## a CuInP2S6-type monolayer of CuInP2Se6, at +1% biaxial strain, in a form with no polar shift, on the polar form's lattice
r2SCAN meta-GGA results
remark: not checked against measurements
energy relative to the polar phase: 195.37 meV per 10-atom cell